Calculated properties

[r2SCAN] ordered CuIn0.5Ga0.5O2 in R-3m, #166, 1 + 1 superlattice: mean atomic volume = 12 Å3/atom
[PET-OMat-S (machine-learned potential)] BaZn2Bi2 in I4/mmm, #139: mean atomic volume = 29 Å3/atom
[BLYP] Ca2LaGeN in P4/mmm, #123: density of states within about 0.4 eV of the Fermi energy = 0.089 states/eV per atom
[r2SCAN] La4MgAgPb2 in P4/mmm, #123, 3 + 3 superlattice: density = 7.412 g/cm³, average nearest-neighbor distance ⟨d_NN⟩ = 3.416 Å, lattice parameter a = 5.578 Å, c = 23.81 Å, avg. distance from Ag to its 8 NNs = 3.399 Å, avg. distance from Mg to its 8 NNs = 3.446 Å
[HSE06] Ni4InSb in F-43m, #216: calculated VBM–CBM gap = 0.0 eV
[r²SCAN+rVV10] TiRhCu2Ni2 in Imm2, #44, 1 + 1 superlattice: calculated VBM–CBM gap = 0.0 eV
[PBEsol] PdCuTe2Se2 in P2/m, #10, 3 + 3 superlattice: mean atomic volume = 21 Å3/atom
[TM] NdReGe in P4/nmm, #129: electron spin polarization in an energy window around E_F = 40.29 %, largest atomic spin magnetic moment = 2.987 μ_B
[PET-MAD-S 1.6+D3(BJ) (machine-learned potential)] ordered Zn0.5Cd0.5S0.25Se0.25Te0.5 in P-4, #81, 2 + 2 superlattice: bulk elastic modulus = 52 GPa
[HSE06] Sr2Ag2Pd2ZnGe3 in P-4m2, 1 + 1 superlattice: mean atomic volume = 21 Å3/atom
[HSE03] ordered Mg0.75Zn0.25Se0.5S0.5 in Pm, #6, 2 + 2 superlattice: calculated VBM–CBM gap = 3.1 eV
[TM] Ti2PSe2, sheet, two layers, parallel, Se over Se: work function Φ = 5.3 eV